{"formula": "shorted FeCAP made of (111)-oriented Pca21 HfO2 and Ru(0001) electrodes", "case": "6 cation planes thick, hcp Ru strained to fit the film, abrupt single-domain model, polarization counted from cubic fluorite, with 1/2 O added and 1/2 H added for each outermost cation at its top interface, polarized toward the top interface", "xc": "r²SCAN+rVV10", "remark": "not checked against measurements", "out-of-plane zero-field polarization of the structure in the film's middle (counted from cubic fluorite) [μC/cm²]": 35.3, "electric displacement field in the film's middle [μC/cm²]": 36.0, "out-of-plane strain in the film's middle (relative to the bulk at the same in-plane lattice) [%]": 0.0, "mean out-of-plane polar cation-anion offset in the bulk [Å]": 0.17}
{"formula": "a shorted capacitor of polar (Pca21) Hf0.5Zr0.5O2 (001) between Ta-ended TaN(111) electrodes", "case": "8 cation planes thick, ordered alloy, rock-salt TaN strained to fit the film, abrupt single-domain model, polarization counted from cubic fluorite, with 1/2 H added for each outermost cation at its top interface, polarized toward the top interface", "xc": "r²SCAN+rVV10", "remark": "not checked against measurements; an electrode reconstructed", "out-of-plane zero-field polarization of the structure in the film's middle (counted from cubic fluorite) [μC/cm²]": 53.2, "electric displacement field in the film's middle [μC/cm²]": 53.0, "out-of-plane strain in the film's middle (relative to the bulk at the same in-plane lattice) [%]": -0.1}
{"formula": "w-Zn0.67Mg0.33O(0001) capacitor (Au(111) electrodes, shorted, V = 0)", "case": "8 cation planes thick, ordered alloy with zigzag chains of the rarer cation, fcc Au strained to fit the film, abrupt single-domain model", "xc": "r²SCAN+rVV10", "remark": "not checked against measurements; an electrode reconstructed", "out-of-plane zero-field polarization of the structure in the film's middle (counted from the layered hexagonal structure) [μC/cm²]": 80.7, "electric displacement field in the film's middle [μC/cm²]": 79.5, "out-of-plane strain in the film's middle (relative to the bulk at the same in-plane lattice) [%]": -0.4}
{"formula": "Al(001) top electrode / P4mm BaTiO3(001) / SrO-terminated SrRuO3(001) bottom electrode stack under short-circuit conditions", "case": "17 cation planes thick, ending in TiO2, cubic perovskite SrRuO3 and fcc Al strained to fit the film, abrupt single-domain model, polarized away from the top interface, reached by spontaneous reversal from the opposite polarity", "xc": "r²SCAN+rVV10", "remark": "not checked against measurements; an electrode reconstructed; carriers spilled into the film in r2SCAN+rVV10, so barriers and fields reflect a pinned band edge, not the interface", "out-of-plane zero-field polarization of the structure in the film's middle [μC/cm²]": 37.2, "electric displacement field in the film's middle [μC/cm²]": 37.9}
{"formula": "RuO2/o-Hf0.5Zr0.5O2/RuO2 stack in short circuit ((001)-oriented Pca2_1 film, O-terminated (100) electrodes)", "case": "8 cation planes thick, ordered alloy, rutile RuO2 strained to fit the film, abrupt single-domain model, polarization counted from cubic fluorite, with 1/2 O removed and 1/2 F added for each outermost cation at its top interface, polarized toward the top interface", "xc": "r²SCAN+rVV10", "remark": "not checked against measurements; an electrode reconstructed", "out-of-plane zero-field polarization of the structure in the film's middle (counted from cubic fluorite) [μC/cm²]": 38.9, "electric displacement field in the film's middle [μC/cm²]": 35.2, "out-of-plane strain in the film's middle (relative to the bulk at the same in-plane lattice) [%]": 0.3}
{"formula": "w-Al0.67Sc0.33N(0001) capacitor (Mo(110) electrodes, shorted, V = 0)", "case": "8 cation planes thick, ordered alloy with zigzag chains of the rarer cation, bcc Mo strained to fit the film, abrupt single-domain model, with 1 N removed and 1 O added for each outermost cation at its top interface, polarized away from the top interface", "xc": "r²SCAN+rVV10", "remark": "not checked against measurements", "out-of-plane zero-field polarization of the structure in the film's middle (counted from the layered hexagonal structure) [μC/cm²]": 109.9, "electric displacement field in the film's middle [μC/cm²]": 111.3, "out-of-plane strain in the film's middle (relative to the bulk at the same in-plane lattice) [%]": 0.3, "mean out-of-plane polar cation-anion offset in the bulk [Å]": 0.50}
{"formula": "TiN/o-Hf0.5Zr0.5O2/TiN stack in short circuit ((001)-oriented Pca2_1 film, Ti-terminated (111) electrodes)", "case": "8 cation planes thick, ordered alloy, rock-salt TiN strained to fit the film, abrupt single-domain model, polarization counted from cubic fluorite, with Y in place of all the outermost cations and 1/2 O removed for each outermost cation at its top interface, polarized toward the top interface", "xc": "r²SCAN+rVV10", "remark": "not checked against measurements", "out-of-plane zero-field polarization of the structure in the film's middle (counted from cubic fluorite) [μC/cm²]": 50.0, "electric displacement field in the film's middle [μC/cm²]": 49.2, "out-of-plane strain in the film's middle (relative to the bulk at the same in-plane lattice) [%]": 0.2, "mean out-of-plane polar cation-anion offset in the bulk [Å]": 0.29}
{"formula": "a shorted capacitor of wurtzite Al0.67Sc0.33N (0001) on W(110) and under Al(111)", "case": "8 cation planes thick, ordered alloy with zigzag chains of the rarer cation, bcc W and fcc Al strained to fit the film, abrupt single-domain model, polarized away from the top interface", "xc": "r²SCAN+rVV10", "remark": "not checked against measurements; an electrode reconstructed", "out-of-plane zero-field polarization of the structure in the film's middle (counted from the layered hexagonal structure) [μC/cm²]": 110.0, "electric displacement field in the film's middle [μC/cm²]": 111.4, "out-of-plane strain in the film's middle (relative to the bulk at the same in-plane lattice) [%]": 0.4}